Formula & Space group & Case & Theory & Remark & Result \\
\hline
rosiaite-type manganese(II) antimonate & - & - & PBEsol+DMFT & - & maximum PM-phase persistent d-shell moment 4.875 μB; largest unscreened (instantaneous) d-shell local moment 4.888 μB \\
Pd$_2$Pt$_2$Co & I4/mmm & 15 GPa & PBEsol+SOC & - & DOS near E$_F$ (about ±0.2 eV) 1.245 states/eV per atom; largest on-site spin moment 1.800 μB; magnitude of the largest atomic orbital magnetic moment 0.048 μB \\
Ta3Fe2Au & P4/mmm & - & PET-OMat-S (machine-learned potential) & without LO-TO splitting & highest optical phonon frequency at Γ 216 cm^-1 \\
Ta2CrMn & Fm-3m & - & SevenNet-l3i5 (machine-learned potential) & - & lowest optical phonon frequency at Γ (imaginary shown as negative) 105.0 cm^-1 \\
Co$_5$Si & P$\bar{6}$2m & - & PET-OMat-S (machine-learned potential) & - & lowest optical phonon frequency at Γ (imaginary shown as negative) 162.1 cm^-1 \\
AgSc$_5$S$_8$ & F$\bar{4}$3m & - & LAK & doubtful: it includes the strain energy of another functional's geometry & formation energy from the elements -1.99 eV/atom \\
HgZn4S2Te3 & Cm & - & DFT (PBEsol) & - & formation energy from the elements -0.45 eV/atom \\
D024 Pt$_3$Ti & P6$_3$/mmc & (0001)-plane biaxial strain: +2% & HSE06 hybrid DFT & doubtful: the average over energy may be far from the value at the Fermi level itself, and can even change the other way & DOS near E$_F$ (about ±0.4 eV) 0.223 states/eV per atom \\